First-principles data

formula, symmetry, case, theory, remark, result
bulk 2H-WS₂, "P6₃/mmc, no. 194", "interstitial Si (Siᵢ) diffusion, 2+ charge state", HSE06, "r2SCAN's barrier changed by -0.11 eV from the smaller supercell to the larger, so it may not be converged in the cell's size", migration barrier in the (0 0 1) plane 1.30 eV
GaAs, -, "Mo migration by the interstitial mechanism, zinc-blende, charge +2, unpaired electrons: 2", r2SCAN, "If the spin changes on the way, to 4 unpaired electrons, the barrier in r2SCAN could be as low as 1.17 eV; If the spin changes on the way, to 4 unpaired electrons, the barrier in HSE06 could be as low as 1.20 eV", barrier to long-range migration in 3D 1.45 eV
AlN, -, "Ge migration by the vacancy mechanism, wurtzite, on Al's site, paired with a vacancy of Al, charge -2", RPA+ on r2SCAN's orbitals, this method missed its lab check, migration barrier in the (0 0 1) plane 2.40 eV
bixbyite In₂O₃, -, "diffusion of O-site F via O vacancies, 3+ charge state", RPA+ on r2SCAN's orbitals, "The guest and the vacancy have formal charges of one sign, so they may repel, and be kept together only by the definition; this method missed its lab check", barrier to long-range migration in 3D 1.07 eV
wurtzite ZnO, -, "interstitial Be (Beᵢ) diffusion, 2+ charge state", RPA+ on r2SCAN's orbitals, this method missed its lab check, migration barrier in the (0 0 1) plane 0.72 eV
β-Si₃N₄, "P6₃/m, no. 176", "interstitial La (Laᵢ) diffusion, 3+ charge state", HSE06, -, energy barrier for migration along [0 0 1] 0.31 eV
bixbyite Y₂O₃, -, "interstitial Na (Naᵢ) diffusion, 1+ charge state", RPA+ on r2SCAN's orbitals, this method missed its lab check, barrier to long-range migration in 3D 1.14 eV
GaSb, F-43m, "H migration by the interstitial mechanism, zinc-blende, charge +1", HSE06, -, E_mig for 3D diffusion 0.57 eV
zinc-blende InP, -, "interstitial Si (Siᵢ) diffusion, 2+ charge state", RPA+ on HSE06's orbitals, -, barrier to long-range migration in 3D 1.15 eV
zinc-blende BAs, -, "interstitial Mg (Mgᵢ) diffusion, 2+ charge state", CCSD(T) embedded in RPA+, "The region's orbitals weren't clearly set apart from the rest in both structures, so the two regions may not be alike; this method missed its lab check", barrier to long-range migration in 3D 2.13 eV
zinc-blende HgSe, -, "interstitial Se (Seᵢ) diffusion, path: the easiest", r2SCAN+rVV10 on a learned potential's paths, -, migration barrier Em 0.09 eV
pyrochlore Y₂Ti₂O₇, "Fd3̄m, no. 227", "O vacancy diffusion, ion charge: -2, path: the easiest", r2SCAN on a learned potential's paths, -, migration barrier Em 0.31 eV
SrTiO3, -, "O migration by the vacancy mechanism, tetragonal, charge +2", RPA+ on HSE06's orbitals, not checked against measurements, migration barrier for a nearest-neighbor hop of 2.77 Å 0.57 eV
AlAs, -, "Li migration by the interstitial mechanism, zinc-blende, charge +1", RPA+ on r2SCAN's orbitals, -, barrier to long-range migration in 3D 0.69 eV
zircon-type ZrSiO₄, -, "interstitial Ni (Niᵢ) diffusion, 2+ charge state, unpaired electrons: 2", r2SCAN, this method missed its lab check, migration energy barrier in the [0 0 1] direction 0.79 eV
zinc-blende GaP, "F4̄3m, no. 216", "interstitial Ag (Agᵢ) diffusion, 1+ charge state", r2SCAN, -, E_mig for 3D diffusion 0.33 eV